First-principles data

Re3In on amorphous ZrO2
functional: r2SCAN with HSE06 band edges
remark: a learned potential made the glass; doubtful
p-type Schottky barrier: 3.763 eV

film of a-Ti0.9La0.1O1.95 on GaN
functional: r2SCAN with hybrid band edges
remark: a learned potential made the glass
hole barrier height: 0.884 eV

Ba3Re on amorphous SiO2
functional: r2SCAN with HSE06 band edges
remark: a learned potential made the glass; doubtful
p-type Schottky barrier: 6.56 eV

film of a-Ti0.6La0.4O1.1N0.47 on GaN
functional: r2SCAN with hybrid band edges
remark: a learned potential made the glass
hole barrier height: -0.118 eV

Cd3Si on amorphous ZrO2
functional: r2SCAN with HSE06 band edges
remark: a learned potential made the glass; doubtful
p-type Schottky barrier: 3.953 eV

a-Al2O3 with a crystalline MoNi metal gate, with 2 interfacial O atoms per nm²
functional: r2SCAN with HSE06 band edges
remark: a learned potential made the glass; doubtful
p-type Schottky barrier: 3.954 eV

largely disordered CaCd on amorphous ZrO2 with 2 O/nm² between them
functional: r2SCAN with HSE06 band edges
remark: a learned potential made the glass; doubtful
p-type Schottky barrier: 4.307 eV

a-ZrO2 with a largely disordered LuTa metal gate
functional: r2SCAN with HSE06 band edges
remark: a learned potential made the glass; doubtful
p-type Schottky barrier: 4.285 eV

a-ZrO2 with a largely disordered Ca3Cr metal gate, with 7 interfacial O atoms per nm²
functional: r2SCAN with HSE06 band edges
remark: a learned potential made the glass; doubtful
p-type Schottky barrier: 4.358 eV

largely disordered Ca3Au on amorphous HfO2 with 7 O/nm² between them
functional: r2SCAN with HSE06 band edges
remark: a learned potential made the glass; doubtful
p-type Schottky barrier: 4.681 eV

Ta3Re on amorphous Al2O3
functional: r2SCAN with HSE06 band edges
remark: a learned potential made the glass; doubtful
p-type Schottky barrier: 4.441 eV

single-layer BiOI supported on Ni(100)
functional: r2SCAN+rVV10 with HSE06 band edges
remark: this method failed a lab check: a barrier's change between two contacts, against spectra
p-type Schottky barrier: 2.517 eV

amorphous Y0.9Ca0.1O1.45 on GaN
functional: r2SCAN with hybrid band edges
remark: a learned potential made the glass
hole barrier height: 0.98 eV

largely disordered IrSr on amorphous HfO2
functional: r2SCAN with HSE06 band edges
remark: a learned potential made the glass; doubtful
p-type Schottky barrier: 4.461 eV

crystalline Nb3HfC4 on amorphous ZrO2 with 4.5 O/nm² between them
functional: r2SCAN with HSE06 band edges
remark: a learned potential made the glass; doubtful
p-type Schottky barrier: 3.935 eV

a-HfO2 with a crystalline HfTiN2 metal gate, with 2 interfacial O atoms per nm²
functional: r2SCAN with HSE06 band edges
remark: a learned potential made the glass; doubtful
p-type Schottky barrier: 3.854 eV